Simulation summary

Al5Fe2Zr4 (#10); r²SCAN; mean Bader charge on zirconium atoms: 1.20 e; mean Bader charge on iron atoms: -1.30 e; mean Bader charge on aluminum atoms: -0.44 e